First-principles data

Compound	Symmetry	System	Theory	Remark	Result
intermetallic Ni2Cu4Al	R3m	(11-20) slab, 3.8-Å-thick slab	r2SCAN meta-GGA	doubtful	spin polarization P close to the Fermi level -35.50 %
In2GaPAs2	P1	Ge substituting for P (GeP), substituted fraction x = 1/6	WC	doubtful: it includes the strain energy of another functional's geometry	ΔE_sub 1.2 eV